InIr (Pm-3m) was studied in PBEsol, where its V/N equals 16.6 Å3/atom.